A (001)-oriented film of Cr1 Pd4 (about 8 Å thick, with tantalum in place of the outermost chromium) was studied in DFT (PBEsol), where its DOS within ~0.2 eV of E_F equals 0.906 states/eV per atom, its spin polarization near the Fermi level equals 13.78 % and its maximum atom-resolved spin moment equals 3.176 Bohr magnetons.
Within DFT (LDA), a (001)-oriented film of Si1 W1 Zr1 (roughly 8 angstroms thick, using the ordered phase's crystallographic axes) is found to have a DOS within ~0.2 eV of E_F of 0.683 states/eV per atom.